DFT results

[r2SCAN+SOC] Cs2TlBiF6 in Fm-3m, holes: thermoelectric power at 600 K and a carrier density of 1e+18 cm⁻³ = 464 uV/K, thermoelectric power at 600 K and a carrier density of 1e+19 cm⁻³ = 270 uV/K, thermoelectric power at 600 K and a carrier density of 1e+20 cm⁻³ = 107 uV/K
[HSE06+SOC] CsBePO4 in Pnma, electrons: maximum power factor divided by relaxation time at 300 K = 2.8 ×10¹⁰ W/(m K² s), maximum power factor divided by relaxation time at 600 K = 7.9 ×10¹⁰ W/(m K² s), maximum power factor divided by relaxation time at 900 K = 14 ×10¹⁰ W/(m K² s)
[r2SCAN] cubic Li9NS3 in Pm-3m, calculated at 300 K: phonon frequency at which cumulative κ_lat reaches 50% of the total = 96 cm^-1, phonon frequency at which cumulative κ_lat reaches 90% of the total = 273 cm^-1
[r2SCAN] tetragonal MgBeSi2As4 in I-4 (remark: signs depend on the cell's orientation): electro-optical coefficient r63 = 1.73 pm/V, electro-optical coefficient r41 = 1.50 pm/V, electro-optical coefficient r13 = -0.43 pm/V, electro-optical coefficient r51 = -0.37 pm/V
[r2SCAN and HSE06] orthorhombic Sr3O2(PO4) in Cmc2_1: highest electromechanical coupling k² in the thickness-shear mode = 1.7 %, maximum effective transverse piezoelectric coefficient e31,f = 0.28 C/m2, maximum piezoelectric energy-harvesting figure of merit (FOM) = 0.87 GPa
[r2SCAN] HgBeSe2 in Pna21: hole Fröhlich mass = 0.65 m_e, electron Fröhlich mass = 0.15 m_e
[r2SCAN+rVV10] tetragonal BaCdSbF in P4/nmm, calculated at 300 K: phonon frequency at which cumulative κ_lat reaches 50% of the total = 32 cm^-1, phonon frequency at which cumulative κ_lat reaches 90% of the total = 77 cm^-1
[r2SCAN+rVV10 and r2SCAN] C9H20Br5N in I-4: single-crystal elastic constant C11 = 17.0 GPa, single-crystal elastic constant C12 = 12.5 GPa, single-crystal elastic constant C13 = 9.7 GPa, single-crystal elastic constant C33 = 19.6 GPa, single-crystal elastic constant C44 = 4.1 GPa, single-crystal elastic constant C66 = 7.0 GPa